Calculated properties

| Formula | Symmetry | Theory | Remark | Formation energy [eV per atom] |
|---|---|---|---|---|
| ordered YTe0.5S0.5 | P63/mmc | WC | - | -1.85 |
| MgCdS2 | R3m | r2SCAN meta-GGA | - | -1.24 |
| TaWSi2C4 | P3m1 | DFT-LDA | doubtful: it includes the strain energy of another functional's geometry | 0.10 |
| PtSrBaGe | R3m | MACE-MPA-0 (machine-learned potential) | - | -0.69 |
| Nb3W5 | Pmm2 | r²SCAN+SOC | - | 0.08 |
| CuRu2Sc3 | Cmmm | PET-OMat-S (machine-learned potential) | - | -0.48 |
| In6As5Sb | P-4m2 | WC | doubtful: it includes the strain energy of another functional's geometry | -0.16 |
| ordered Mg0.2Zn0.8S0.2Se0.8 | R3m | DFT-LDA | - | -0.77 |
| TaZrPb2O6 | R3m | SevenNet-0 (machine-learned potential) | - | -2.28 |
| PdSiTe | F-43m | r²SCAN-L | - | 0.06 |
| Cu3Ti5 | P4/mmm | MACE-MPA-0 (machine-learned potential) | - | -0.10 |
| ordered Cd0.8Zn0.2Se0.2Te0.8 | I-4m2 | r²SCAN+rVV10+SOC | - | -0.54 |
| AlGeTe3 | P-31m | DFT-LDA | - | -0.25 |
| TaV2TiSi4 | Pmm2 | DFT (PBEsol) | - | -0.43 |
| HgCaF4 | P4/mmm | r²SCAN+D3(BJ) | - | -2.96 |
| CuLi2PS4 | I-4 | r2SCAN meta-GGA | - | -0.86 |
| AlGaPd | F-43m | DFT (PBEsol) | - | -0.54 |
| AgPt3Ru2 | P4/mmm | HSE06 hybrid DFT | - | 0.06 |
| InRbAsH | P3m1 | r2SCAN meta-GGA | - | -0.45 |
| ordered NbNiSi0.5Ge0.5 | Imma | DFT-LDA | - | -0.65 |
| Pt3SSe2Te3 | P3m1 | HSE06 hybrid DFT | doubtful: it includes the strain energy of another functional's geometry | -0.38 |
| Ti2LaCaO6 | R32 | WC | doubtful: it includes the strain energy of another functional's geometry | -3.29 |
| ordered Ga0.75Al0.25P0.5As0.5 | R3m | DFT (PBEsol) | - | -0.38 |
| RbCdAsBr3Cl3 | P1 | DFT (PBEsol) | - | -1.09 |
| MnCdSe2 | Pmm2 | DFT (PBEsol) | not the ground state | -0.38 |
| BeCdGeO4 | I-4 | HSE06 hybrid DFT | - | -1.94 |
| MgCaRb2F6 | Fm-3m | r²SCAN+D3(BJ) | - | -3.69 |
| SnZn6Y2 | P-3m1 | r²SCAN+SOC | doubtful: it includes the strain energy of another functional's geometry | -0.35 |
| YRbF4 | P4/mmm | DFT-LDA | - | -3.94 |
| ordered Na0.5Rb0.5O | Imm2 | MACE-MPA-0 (machine-learned potential) | - | -1.11 |
| WCd2MgO6 | R3 | RPA@r²SCAN | doubtful: it includes the strain energy of another functional's geometry | -2.04 |
| AlGa6AsSb6 | Imm2 | SG4 | - | -0.09 |